Computed values

Task: estimate the DFT (r2SCAN) result for columbium carbide (space group P6_3mc).
Answer: D(E) averaged from about 0.4 eV below to about 0.4 eV above EF 0.433 states/eV per atom

Task: estimate the rSCAN result for ordered Hf1.5Ti0.5AlC (space group P-3m1) (+1.5% biaxial strain in the (0001) plane).
Answer: D(E) averaged from about 0.4 eV below to about 0.4 eV above EF 0.308 states/eV per atom